Calculated properties

formula	symmetry	system	measured	method	remark	result
Ca3Au7Sn2Ge2	No. 44	-	-	r2SCAN	-	magnetic moment 0.00 μ_B/atom
Li3B5O8(OH)2	No. 92	-	Li3B5O8(OH)2 (II): formation enthalpy = -2.4479 eV/atom	r2SCAN	-	formation energy from the elements -2.37 eV per atom
Mg2Ga4Sn	No. 139	-	-	r²SCAN, from the optical spectrum	-	plasma frequency of the conduction electrons 4.94 eV
BiTiVO6	No. 18	-	-	r2SCAN	-	formation energy from the elements -2.46 eV per atom
Ni2MnS3	No. 194	gap: G0W0, wavelength: 193, period: 100, width: 30, height: 150	-	r²SCAN with the gap of VASP's G0W0@r²SCAN, with independent particles	-	optical constant n of the film at a wavelength of 193 nm 2.43; film extinction coefficient at 193 nm 1.50
KCuTe2Se2	No. 4	-	-	r2SCAN	-	ρ 4.77 g/cc; atomisation energy per atom 2.84 eV per atom
BeGeN2	I-42d	temperature: 300	-	Boltzmann equation in r²SCAN+rVV10	-	average lattice thermal conductivity at 300 K (r2SCAN+rVV10) 82.2 W m⁻¹ K⁻¹; κ_lat along the lowest-conductivity axis (T = 300 K, BTE, r²SCAN) 77.25 W m⁻¹ K⁻¹; highest-to-lowest directional ratio of lattice thermal conductivity κl at 300 K obtained by solving the BTE with r2SCAN force constants 1.19; average relative linewidth ⟨Γ/ω⟩ at 300 K from the r2SCAN phonon Boltzmann equation 0.20 %; off-diagonal share of the lattice thermal conductivity at 300 K from r2SCAN Boltzmann transport 0.00 %
NbSi2N4	P63/mmc	-	-	r2SCAN	-	formation energy from the elements -1.15 eV per atom
CuCrO4	Cmcm	-	-	r²SCAN+U, with HSE06's ε∞	-	top of the phonon spectrum at Γ with the LO–TO correction applied 1055 cm⁻¹; birefringence Δn at zero frequency 0.59
KB12N12(N3)	P1	-	-	r²SCAN+rVV10	-	average volume per atom 10.8 Å³ per atom
Dy2Ge6O2Se7	No. 164	-	-	rev-vdW-DF2	-	formation energy from the elements -1.11 eV per atom
WMoO6	No. 14	-	-	r²SCAN+U	-	formation energy from the elements -2.05 eV per atom
TiO2	C2/m	-	TiO2 (rutile, P42/mnm): cohesive energy = 6.6 eV per atom; TiO2 (tetragonal 4/mmm): density = 4250 kg/m³ (single crystal)	r2SCAN	-	ρ 3.22 g/cc; ΔE vs. competing phases 40 meV atom⁻¹; atomisation energy per atom 6.74 eV per atom
Cu2HgSiTeS3	Cm	-	-	HSE06	-	computed smallest direct gap 1.25 eV
SnGeTe2	No. 186	-	-	r²SCAN+rVV10	-	shear modulus 18 GPa; Young's modulus 45 GPa
Tl2ReTcS4	No. 148	-	-	G0W0@r²SCAN (with r²SCAN's spin-orbit coupling added)	-	computed G0W0+SOC direct band gap 1.75 eV; computed energy difference between the lowest direct and fundamental quasiparticle gaps (G₀W₀ including spin–orbit coupling) 0.00 eV
Hf2Ni	No. 140	-	-	r2SCAN	-	shear modulus 24 GPa; Young's modulus 67 GPa
LaTmSc2O6	No. 26	-	-	r2SCAN	-	K0 173 GPa
Lu4ZrGe2O12	C2/m	temperature: 300	-	r2SCAN	-	κL,c(300 K) from DFT (r2SCAN) + phonon BTE 10.65 W m⁻¹ K⁻¹
Ti2N2F	No. 139	-	-	r2SCAN	-	shear modulus 122 GPa; Young's modulus 310 GPa
In4Ga3N7	No. 144	temperature: 300, grain: 20	-	r2SCAN	-	max. principal κL (300 K, BTE, r2SCAN) 37.83 W m⁻¹ K⁻¹; isotopically pure average lattice thermal conductivity at 300 K (r2SCAN, BTE) 37.83 W m⁻¹ K⁻¹; r2SCAN BTE 4ph share of heat-carrying phonon scattering at T = 300 K 3.0 %; Λ50 at 300 K (phonon BTE, r2SCAN) 409.1 nm; lattice thermal conductivity along the a axis at 300 K from the Boltzmann transport equation with r2SCAN 36.96 W m⁻¹ K⁻¹; component of the lattice thermal conductivity tensor along b at 300 K (DFT-r2SCAN, BTE) 36.96 W m⁻¹ K⁻¹
InTa3O8	No. 8	-	-	HSE06	-	average volume per atom 13.6 Å³ per atom
BaPd3Sb5(0001)	No. 191	-	-	r2SCAN	perhaps lowered by a distortion	E_surf 0.27 J/m²
Mg13Ti5O12N6	No. 12	-	-	r2SCAN	-	K0 195 GPa